Simulation summary

## CH3O on Ru(0001) with 5.9 preadsorbed CO per nm², 1.02 nm² cell
r2SCAN+rVV10//rev-vdW-DF2 results
remark: the same calculation in rev-vdW-DF2 missed its lab check on clean surfaces
ΔE_f (vs. CH4(g), H2O(g), H2(g)): 0.21 eV
adsorption energy penalty vs. the clean surface (positive = weaker binding): -0.11 eV

## adsorbed OCCH2CO on Ir(100)
rev-vdW-DF2 results
remark: this method missed its lab check
ΔE_f (vs. H2O(g), CH4(g), H2(g)): 3.09 eV